formula & space group & functional & result \\
\hline
triclinic C$_{16}$H$_{18}$S$_{2}$ & P$\bar{1}$ & r²SCAN+rVV10 & electron density-of-states effective mass 2.4 m0; conduction-band effective DOS at 300 K 9.4e+19 cm^-3; gap to the next-higher conduction band 0.04 eV; effective mass (holes) 5.2 m0; valence-band density-of-states effective mass 4.5 m0; valence band effective density of states N$_{v}$ at 300 K 2.4e+20 cm^-3 \\
rhombohedral Cs$_{6}$NpO$_{6}$ & R$\bar{3}$ & DFT (r2SCAN) & electron density-of-states effective mass 1.4 m0; conduction-band effective DOS at 300 K 4.2e+19 cm^-3; energy separation to the next conduction band of the same spin 0.40 eV; energy of the opposite-spin conduction band minimum above the CBM 0.00 eV; valence-band density-of-states effective mass 21 m0; valence band effective density of states N$_{v}$ at 300 K 2.4e+21 cm^-3 \\
AgCuAs2O6 & C2/c, #15 & DFT (r2SCAN) & electron density-of-states effective mass 0.78 m0; conduction-band effective DOS at 300 K 1.7e+19 cm^-3; gap to the next-higher conduction band 1.62 eV; effective mass (holes) 11 m0; valence-band density-of-states effective mass 19 m0; valence band effective density of states N$_{v}$ at 300 K 2.1e+21 cm^-3 \\
serpentine Co$_{3}$Si$_{2}$O$_{5}$(OH)$_{4}$ & P31m & r²SCAN+U+rVV10 & electron density-of-states effective mass 0.47 m0; conduction-band effective DOS at 300 K 8.2e+18 cm^-3; energy separation to the next conduction band of the same spin 0.26 eV; effective mass (holes) 6.6 m0; valence-band density-of-states effective mass 12 m0; valence band effective density of states N$_{v}$ at 300 K 9.8e+20 cm^-3 \\
rhombohedral LiMn$_{3}$CrO$_{8}$ & R3m & r²SCAN+U & electron density-of-states effective mass 1.5 m0; conduction-band effective DOS at 300 K 4.7e+19 cm^-3; energy separation to the next conduction band of the same spin 0.08 eV; energy of the opposite-spin conduction band minimum above the CBM 0.21 eV; effective mass (holes) 3.2 m0; valence-band density-of-states effective mass 6.1 m0 \\
monoclinic Rb$_{3}$Au$_{3}$Cl$_{8}$ & C2/c & r²SCAN+rVV10 & electron density-of-states effective mass 2.4 m0; conduction-band effective DOS at 300 K 9.3e+19 cm^-3; gap to the next-higher conduction band 0.12 eV; effective mass (holes) 0.35 m0; valence-band density-of-states effective mass 0.76 m0; valence band effective density of states N$_{v}$ at 300 K 1.6e+19 cm^-3 \\
Sr5Ti2N6 & P-1 & DFT (r2SCAN) & electron density-of-states effective mass 0.63 m0; conduction-band effective DOS at 300 K 1.3e+19 cm^-3; gap to the next-higher conduction band 0.84 eV; effective mass (holes) 2.4 m0; valence-band density-of-states effective mass 3.5 m0; valence band effective density of states N$_{v}$ at 300 K 1.6e+20 cm^-3 \\
CaEuP2O7 & P-1 & DFT (r2SCAN) & electron density-of-states effective mass 0.34 m0; conduction-band effective DOS at 300 K 4.9e+18 cm^-3; energy separation to the next conduction band of the same spin 0.58 eV; energy of the opposite-spin conduction band minimum above the CBM 0.18 eV; energy separation to the next valence band of the same spin 0.00 eV \\